Ca1 Co1 Rh1 Si2 [No. 119] by DFT (r2SCAN) -> density 5.45 g/cm³, energy above competing phases 21 meV/atom, cohesive energy 5.08 eV/atom, states at Fermi level 0.31 per eV per atom
Al3 Pd1 Th1 [No. 107] by DFT (r2SCAN) -> density 7.09 g/cm³, energy above competing phases -31 meV/atom, cohesive energy 4.91 eV/atom, states at Fermi level 0.24 per eV per atom
Ag2 Te3 Ti1 [No. 12] by DFT (r2SCAN) -> density 6.64 g/cm³, energy above competing phases 37 meV/atom, cohesive energy 3.30 eV/atom
Tl2BaO2 [R-3m] by r2SCAN+rVV10 -> density 8.63 g/cm³, energy above competing phases 28 meV/atom, cohesive energy 4.08 eV/atom
In3GaBi4 [P-43m] by r2SCAN+rVV10 -> density 8.01 g/cm³, energy above competing phases 85 meV/atom, cohesive energy 2.57 eV/atom, states at Fermi level 0.56 per eV per atom
double perovskite LiLa<sub>2</sub>NbO<sub>6</sub> by r2SCAN+U -> density 6.10 g/cm³, energy above competing phases 5 meV/atom
TlCa2IrO6 [C2/m] by DFT (r2SCAN) -> density 7.55 g/cm³, energy above competing phases 70 meV/atom, cohesive energy 4.84 eV/atom
Cu1 Ir1 O6 Sr2 [No. 87] by DFT (r2SCAN) -> density 7.13 g/cm³, energy above competing phases -4 meV/atom, cohesive energy 4.96 eV/atom
Ga2Si2O7 [P21/c] by DFT (r2SCAN) -> density 4.24 g/cm³, energy above competing phases 32 meV/atom, cohesive energy 5.74 eV/atom
Li1 O2 Sc1 [No. 166] by DFT (r2SCAN) -> density 3.44 g/cm³, energy above competing phases 43 meV/atom, cohesive energy 6.02 eV/atom
As4 Ca1 Ga2 Sn1 [No. 121] by r2SCAN+rVV10 -> density 4.62 g/cm³, energy above competing phases 180 meV/atom, cohesive energy 3.40 eV/atom
Hf3 Ir2 Y1 [No. 26] by DFT (r2SCAN) -> density 13.36 g/cm³, energy above competing phases 22 meV/atom, cohesive energy 7.05 eV/atom, states at Fermi level 0.80 per eV per atom